am-InGaZnO₄, In atom (bonded to 5 O at 2.05 to 2.23 Å), pristine, quenched model 3
functional: LAK on r2SCAN geometries
remark: such values missed their lab check, which had only other elements; a learned potential made the glass
¹¹⁵In quadrupolar coupling constant C_Q: 303 MHz